Computed values

Task: estimate the r2SCAN ΔSCF on HSE06 geometries result for a Hf atom (bonded to 7 O at 1.99 to 2.30 Å; 1.3 Å into the amorphous HfO2 from the SiO2/HfO2 interface nearest the channel's lower face) in a stack of La-doped HfO2/SiO2 bilayer on the Si(001) substrate (remark: atoms' shifts narrowly missed their lab check; one small model of the interface; a final state kept from drawing electrons into an empty level; the frozen core made Hf's shifts 21% too large in test molecules).
Answer: ΔEB(Hf 4f) referenced to the average line position inside the a-HfO2 layer 0.39 eV

Q: What does PBEsol give for wurtzite Al0.67Sc0.33N with Zn on 8.33% of the cation sites and Ti on 8.33% of the cation sites (stress-free, one quasi-random Al24Sc16Ti4Zn4N48 cell, uniform polarization reversal through the layered hexagonal structure) (remark: the same calculation in r2SCAN+rVV10 missed its lab check; real films switch at far lower fields)?
A: The intrinsic coercive field from the maximum slope of the switching path, forward is 4.0 MV/cm and the backward intrinsic coercive field (maximum-slope estimate from the switching path) is 3.0 MV/cm.

Q: What does r2SCAN+rVV10 give for a shorted SrNbO3(001)/PbTiO3(001)/SrNbO3(001) MFM stack (tetragonal P4mm ferroelectric, NbO2 electrode termination) (17 cation planes thick, ending in PbO, cubic perovskite SrNbO3 strained to fit the film, started as one domain, polarity named as it started, at the interface that the polarization points away from) (remark: not checked against measurements; the film split into two opposed domains, so its polarization and field are only means; the relaxation didn't fully converge)?
A: The distance between the film's outermost cation plane and the first electrode plane is 2.67 Å, the electrode rumpling (first atomic layer) is 0.30 Å, the areal Bader charge density of the nearer half of the electrode is 3.02 e/nm², the mean Bader charge on the outermost oxygen atoms of the film is -1.22 e and the greatest out-of-plane protrusion of the film's O atoms past its interfacial cation layer is 0.60 Å.

Q: What does HSE06 (relaxed in HSE06) give for an O vacancy in amorphous In-Ga-Sn oxide (In:Ga:Sn = 4:1:1) (mean over sites) (remark: a learned potential made the glass; not checked against measurements; the RPA puts such levels lower in energy; leaves out sites that trap nothing, so probably too deep for the whole film; some of its traps are shallow in r2SCAN, and may ionise in a larger cell)?
A: The (+2/0) level's depth below the conduction band minimum is -0.49 eV, the trap depth below EC of the (+2/0) level, after any downhill migration hop in each charge state is -0.74 eV and the (+2/0) level depth below EC, both charge states fixed at one site is -0.24 eV.

Q: What does r2SCAN+rVV10 give for a Ge dangling bond (backed by two Si and one Ge) near the interface of SiO2 on relaxed Si0.5Ge0.5(001) (0.5 Å into the Si0.5Ge0.5 from interface 2, total charge 0, reaction: Ge• + HCl → Ge-Cl + H) (remark: one path at one site in one model; the released atom ends up bonded, not free; not checked against measurements)?
A: The initial-state energy relative to the isolated neutral dangling bond and gas-phase HCl is 0.28 eV and the relative energy of the final state (zero: separated neutral dangling bond and HCl gas molecule) is -0.42 eV.

Task: estimate the result of a mean-field microkinetic model on optB88-vdW//rev-vdW-DF2 (worse than guessing on published processes) for thermal ALD of TiN on N/Ti-terminated TiN(100) from Ti(CH3)2Cp2, then (CH3)2NNH2 (doses: 10 Pa for 2 s then 100 Pa for 10 s, with 5 s purges) (remark: this model missed its lab check; the model lacks some of a nitride's states, so a lack of growth may be false; the model has no sink for the precursor's carbon, so any that stays limits growth; no sign that the precursor is stable).
Answer: top of the ALD temperature window over a 50 to 400 °C sweep 400 °C

Q: What does r2SCAN+rVV10 give for the reaction O-H* + SiH2Cl2 → O-SiH2Cl* + HCl (first ligand exchange) on hydroxylated bixbyite In2O3(111), with 3.4 bridging OH per nm² (1.78 nm² cell) (remark: this method missed its lab check on barriers; a higher saddle may lie on the way; other bonds change too; the saddle covers only part of the step)?
A: The overall energy barrier including desorption (largest rise from any state to a subsequent one) is 1.04 eV.

Task: estimate the r2SCAN result for a defect pair of molybdenum on the tungsten site and hydrogen in an interstitial position in 2H-WSe2 (2H polytype, experimental lattice constants, charge state +1) (remark: such values missed their lab check, which had only other elements).
Answer: W 4f binding energy shift relative to defect-free bulk in the initial-state approximation (single atom 0.9 Å from the defect centre) 0.70 eV, selenium 3d initial-state chemical shift in binding energy, referenced to the perfect lattice and averaged over the 2 atoms in the lower-valued of 2 distinct sets lying 2.3 Å from the centre of the defect 0.41 eV, mean Se 3d BE shift vs. defect-free bulk in the initial-state approximation (2 atoms 2.3 Å from the defect centre, higher-valued of 2 groups at this distance) 0.50 eV, selenium 3d initial-state chemical shift in binding energy, referenced to the perfect lattice and averaged over the 2 atoms in the lower-valued of 2 distinct sets lying 3.3 Å from the centre of the defect 0.31 eV, mean Se 3d BE shift vs. defect-free bulk in the initial-state approximation (2 atoms 3.3 Å from the defect centre, higher-valued of 2 groups at this distance) 0.49 eV and W 4f binding energy shift relative to defect-free bulk in the initial-state approximation (single atom 3.4 Å from the defect centre) 0.69 eV

Task: estimate the RPBE//rev-vdW-DF2 result for the reaction AlH3(N(CH3)3)* → AlH2(N(CH3)3)* + H* on Al-terminated Al3Ta(110) precovered with 7.2 Br per nm² (lateral cell area: 1.4 nm²) (remark: the layer has a lower arrangement that the search missed; the surface itself rearranges; may include a further rebuilding of the surface; it binds differently on the clean surface; the clean surface's value is doubtful).
Answer: ΔΔE_TS (covered − clean, each vs. gas phase) 1.84 eV

Task: estimate the r2SCAN result for an O atom (bonded to 3 Ga and 1 Zn; to 2 Ga and 1 Zn without the defect; 2.32 Å from the defect) at an O vacancy holding one H (charge -1; as H on metal; the missing O was bonded to 3 Ga; nearest metals Ga at 1.8 Å, Ga at 1.8 Å, Ga at 2.5 Å, Ga at 3.4 Å and Ga at 3.7 Å) in amorphous Ga-Zn oxide (Ga:Zn = 5:1) (remark: not checked against measurements; a learned potential made the glass; metals trap two of the electrons; without the cell's charged background, about 0.2 eV higher per unit of positive charge; with the core hole its sign may differ).
Answer: O 1s binding energy shift without final-state effects, relative to the O average in the defect-free film 0.00 eV and initial-state oxygen 1s core-electron binding energy minus that of the same atom without the defect 0.43 eV

Q: What does r2SCAN on r2SCAN+rVV10 geometries give for the reaction La-O + NH3 → La-NH2 + H-O of one molecule with one La-O bond in amorphous La2O3 (at one 2.46 Å bond picked as typical, with the attacked La bonded to 7 O, and the leaving O to 4 La at angles of 104°, 106° and 135° to the bond) (remark: the same calculation in r2SCAN+rVV10 missed its lab check on reaction energies; a learned potential made the glass; other bonds change too; the search is unsure in glasses with a metal; the attacked bond doesn't fully break; includes a lasting rearrangement of the glass)?
A: The product-state energy with the free molecule plus empty glass as the zero of energy (negative = more stable) is 0.56 eV.

Q: What does PBEsol give for polar orthorhombic (Pca21) Hf0.75Zr0.25O2 with Gd on 6.25% of the cation sites and compensating vacancies on 1.56% of the O sites (stress-free, one quasi-random Hf23Zr7Gd2O63 cell, single domain, axis 1 the long one and 3 along the polarization as counted from fluorite) (remark: not checked against measurements)?
A: The second-order elastic constant C44 is 83 GPa, the second-order elastic constant C55 is 78 GPa and the second-order elastic constant C66 is 114 GPa.

Task: estimate the r2SCAN ΔSCF on r2SCAN+rVV10 geometries result for a surface O atom (bonded to 2 Al, and to Zr of the adsorbate; level with the adsorbate-free surface's top heavy atom; one of 2 alike) beside the adsorbed product of the step O-H* + O-ZrCl3* → (O)2ZrCl2* + HCl (earlier: ZrCl4 binds at O-H and loses Cl as HCl) on hydroxylated (0001) surface of α-Al2O3 with a bridging OH density of 15.3 nm⁻² (areal coverage of 0.73 per square nanometer) (remark: its lab check passed, but had no case like this; the product may have lower forms).
Answer: ΔBE(O 1s) vs. the substrate peak -0.02 eV and O 1s initial-state shift vs. the substrate line 0.20 eV

Q: What does HSE06 (relaxed in HSE06) give for interstitial molecular O2 in amorphous In-Ga-Zn-O with In:Ga:Zn of 2:1:1 (adjacent to a void, where the 0 charge state is a spin-triplet O2 molecule with one O coordinated to In at 2.56 Å and the other to no cation) (remark: a learned potential made the glass; not checked against measurements, and a related check on crystals missed; one site in one model)?
A: The (0/-2) level's depth below the conduction band minimum is 0.67 eV, the (0/-1) level's depth below the conduction band minimum is 0.79 eV and the (-1/-2) level's depth below the conduction band minimum is 0.56 eV.

Q: What does r2SCAN give for polar o-Hf0.5Zr0.5O2 co-doped on the cation sublattice with Mg (6.25%) and Nb (12.5%) (stress-free boundary conditions, one quasirandom Hf13Zr13Nb4Mg2O64 simulation cell, whole-cell polarization switching that swaps polar and spacer layers) (remark: not checked against measurements)?
A: The polarization reversal barrier is 40.1 meV per formula unit, the E_reversed − E_initial (dopants fixed in place) is 1.0 meV per formula unit and the ½ΔP on switching, c-axis component is 50.6 μC cm⁻².

Task: estimate the r2SCAN+rVV10 result for V_O near the a-La2O3/a-SiO2 interface (1.2 Å into the amorphous SiO2 from interface 1, total charge 0, reaction: Si-Si + HF → Si-F + H-Si) (remark: one path at one site in one model; may include a change elsewhere in the stack; not checked against measurements).
Answer: energy of the initial state with respect to the neutral site plus free HF -0.73 eV and energy at the top of the minimum-energy path relative to the unreacted neutral site and isolated HF 0.80 eV